formula & system & method & remark & result \\
\hline
dried a-SiO₂ with strained, exposed Si sites and 1.4 free OH/nm² & MoCl5 adsorbed, in-plane cell area 1.45 nm² & r²SCAN+rVV10 & one patch of a glass that a learned potential made; the slab has a lower form & d(Cl_ads–Si_surf), shortest 2.30 Å; d(Mo_ads–O_surf), shortest 2.22 Å; maximum relative elongation of the molecule's Mo–Cl bonds on adsorption 14 %; q_Bader of the adsorbed molecule -0.01 e \\
low-density amorphous InGaZnO₄ (4.75 g/cm³) & O atom (bonded to 1 In and 3 Zn; 3.95 Å from the defect) at interstitial H (charge +1; as a hydroxyl; nearest metals In at 2.6 Å, In at 2.7 Å, Zn at 3.0 Å, Zn at 3.6 Å and Zn at 3.8 Å) & LAK on r²SCAN geometries & such values missed their lab check; a learned potential made the glass & electric quadrupole coupling constant C_Q of the O-17 nucleus -1.64 MHz \\